Computed values

Calculations on Pb<sub>2</sub>TeS in R-3m with r²SCAN+rVV10 yield a volume of 30.0 Å³ per atom.